Simulation summary

Calculations on Ru4Rh2NiAl7 in C2/m with DFT (PBEsol) yield a mean distance between the rhodium site and the 8 closest atoms of 2.566 Å.
Calculations on hexagonal Ir6TiV in P-6m2 (under 10 GPa) with HSEsol yield a calculated E_gap of 0.00 eV.